DFT results

| Compound | Symmetry | Case | Method | Remark | Result |
|---|---|---|---|---|---|
| wurtzite ZnO | P63mc | Re on Zn's site, charge +2, spin 3/2, about Cs symmetry, nucleus: O with 3 Zn at 2.03 to 2.07 Å and 1 Re at 2.04 Å, 2.04 Å from the atom with the most spin | r²SCAN on HSE06 geometries | - | e²qQ/h for ¹⁷O -2.11 MHz; Voronoi spin population of the atom 0.131 electrons |
| amorphous gallium zinc oxide (1:5 Ga:Zn) with one O replaced by F | - | on the site of a host O formerly bound to Zn (1.82 Å), Zn (2.05 Å), Zn (2.12 Å) and Zn (2.18 Å) | HSE06 (relaxed in HSE06) | a learned potential made the glass; not checked against measurements; one site in one model; one of its charges may have a lower form | (+/-) defect level below the bottom of the conduction band -0.35 eV |
| Al3Cu2 | #164 | oxygen at an interstitial site (O_i), after kicking one copper atom out of its site | r2SCAN | another form has nearly the same energy | ΔV_rel, 180-site supercell 1.5 Å³; nearest defect atom–Al distance 1.89 Å; Bader charge of the O defect atom -1.90 e |
| amorphous InZnO_x (In/Zn = 1/3) | - | O atom (neighbours Zn at 2.01 Å (which has 4 O), Zn at 2.05 Å (4 O), Zn at 2.06 Å (4 O), In at 2.18 Å (5 O)), melt-quench model no. 5, without defects, 1 eV smearing, energy calibration from the experimental ZnO peak position | r²SCAN with a full core hole | not checked against measurements; a learned potential made the glass | cross section at the 1st of 3 maxima in the O K-edge NEXAFS spectrum 1.18 Mb; peak absorption cross section at the oxygen K edge (2nd peak out of 3) 0.66 Mb; O K-edge XAS peak height (absolute cross section, 3rd of 3 peaks) 0.46 Mb |
| interstitial Si near the interface of Si4O5N2 on Si(001) | - | 1.6 Å into the Si from interface 1, bonded to 1 N + 1 O + 1 Si at charge +2, bonded to 2 Si at charge -1 | HSE06 | one site in one model; its depth differs with its charge | net spin magnetic moment in charge state -1 1 μ_B; d(Si–Si), shortest bond of the Si atom, q = -1 2.262 Å; intrinsic atomic orbital (IAO) partial charge of Si in charge state -1 -0.28 e; largest atomic Hirshfeld spin population, on Si, charge state -1 0.34 μ_B |
| amorphous GaZnO_x (Ga/Zn = 2/1) | - | O atom (bonded to 2 Ga and 1 Zn; 3.71 Å from the defect) at interstitial H (charge +1; as a hydroxyl; nearest metals Ga at 2.3 Å, Zn at 2.5 Å, Zn at 2.5 Å, Ga at 2.9 Å and Ga at 3.1 Å) | HSE06 on r²SCAN geometries | such values missed their lab check; a learned potential made the glass | C_Q (e²qQ/h) of ¹⁷O 5.27 MHz |
| H interstitial near the o-Hf0.5Zr0.5O2(100)/a-SiO2 interface | - | 6.2 Å into the orthorhombic Hf0.5Zr0.5O2 from interface 2, bonded to 1 O at charge +1, bonded to 1 Hf + 1 Zr at charge -1, Fermi level at the VBM of orthorhombic Hf0.5Zr0.5O2, against H2 molecules | HSE06 | one site in one model; the H stays a proton, with its electrons on the stack's own atoms; not checked against measurements | ΔHf (q = 0) 2.52 eV |
| Si2ON2 | #36 | substitutional strontium on the silicon site (SrSi) | HSE06 | - | shortest Sr–O separation, defect charge 0 2.20 Å; displacement of Sr from the lattice site in charge state 0 2.07 Å |
| P on Si's site with added H near the interface of nitrided SiO2 on the polar faces of 4H-SiC | - | d = 5.8 Å into 4H-SiC, interface 1, 4H-SiC (0001) (Si face)/nitrided SiO2 | HISS | one site in one model; the passivant doesn't stay bonded at the defect; the same calculation in HSE06 missed its lab check | thermodynamic transition level ε(+2/0) relative to the 4H-SiC valence band maximum 1.69 eV |
| transformation of SiF2(NHSiH3)2 plus H2O2 into SiH3(NH2) plus SiF2(OOH)(NHSiH3) under aqueous conditions | - | undissociated solutes at 1 mol L⁻¹ in pure water, no explicit solvent molecules | LC-ωPBE-D3(BJ)/SMD//B3LYP-D4 | checked against only a few measurements | ΔG of reaction (25 °C) 8.5 kJ mol⁻¹ |
| amorphous Al2O3 on amorphous InGaZn4O7 | - | Zn atom (bonded to 3 O at 1.97 to 2.16 Å and 1 Zn at 2.81 Å; 1.8 Å from the defect's centre; 2.9 Å into the amorphous InGaZn4O7 from the interface) at an O vacancy (charge 0; 2.2 Å into the amorphous InGaZn4O7 from the interface) in a stack | r²SCAN ΔSCF on HSE06 geometries | atoms' shifts narrowly missed their lab check; one small model of the interface | Zn 2p BE shift vs. the same atom without the defect 0.14 eV |
| MgO | - | sodium–sodium complex (NaMg–NaMg), charge -1, spin 1/2, about C2v symmetry, nucleus: Mg with 6 O at 2.07 to 2.19 Å, 2.19 Å from the atom with the most spin, mean of 2 alike | HSE06 | HSE06, which gave the structure, may spread the hole too far; the isotropic part lacks core polarization | smallest-magnitude principal value of the ²⁵Mg hyperfine tensor 1.35 MHz; intermediate-magnitude principal value of the ²⁵Mg hyperfine tensor 2.01 MHz; principal value of A(²⁵Mg) with the greatest magnitude 2.03 MHz |
| rearranged amorphous SiO2 with F | - | one impact of a neutral 50 eV Ar atom, incident 30° off normal, on a line 1.24 Å from O 2.6 Å below the top and 1.90 Å from Si 4.0 Å below the top, slab at 0 K, depth measured down from the highest host atom, negative above it | r²SCAN molecular dynamics | one trajectory, not a mean; a learned potential made the glass | kinetic energy of the substrate at t = 26.2 fs 0.61 eV; kinetic energy of the substrate at t = 29.8 fs 2.84 eV; kinetic energy of the substrate at t = 45 fs 5.14 eV; kinetic energy of the substrate at t = 65.4 fs 9.12 eV; kinetic energy of the substrate at t = 94.7 fs 10.10 eV; kinetic energy of the substrate at t = 117.7 fs 10.12 eV |
| clean Al(111) | - | ordered monolayer of the phosphonic acid C12H27O3P (R-PO(OH)2 → RPO3* + H2, R = dodecyl), 4.84 molecules/nm², 1 per cell | r²SCAN+rVV10 on rev-vdW-DF2 geometries | not checked against measurements | substrate work function before coating 4.21 eV |
| a free-standing (001) film of 6 cation layers cut from polar orthorhombic (Pca21) Hf0.5Zr0.5O2 | - | polar axis c, Hf and Zr in alternate planes, 1×2 cell, with 2 × (OH⁻ added on the positive face and H⁺ added on the negative face), doped with 2 In for Hf and 1 O vacancy per 53 Å² cell, dopants in the outermost cation layer at the polarization's positive face | r²SCAN+rVV10 | not checked against measurements; includes a lasting rearrangement of the host; sensitive to the arrangement of H | change in vacuum-level offset upon doping (positive-polarization face minus negative-polarization face) 0.69 eV |
| polar orthorhombic HfO2 | #29 | fluorine–lanthanum complex (FO–LaHf), charge -1, spin 1/2, on the O site with 3 Hf at a mean 2.10 Å, about C1 symmetry, nucleus: Hf with 6 O at 2.07 to 2.40 Å and 1 F at 2.15 Å, with the most spin | HSE06 | hardly checked against measurements for such a metal; this charge is never the stable one; the electron may be partly the host's own; the orbital term is left out, and may be large; the isotropic part lacks core polarization | ¹⁷⁷Hf HFC principal value Aii (lowest in magnitude) 3.07 MHz; principal component of A(¹⁷⁷Hf) with the second-largest magnitude -5.03 MHz; largest-magnitude principal value of the ¹⁷⁷Hf hyperfine tensor 21.7 MHz |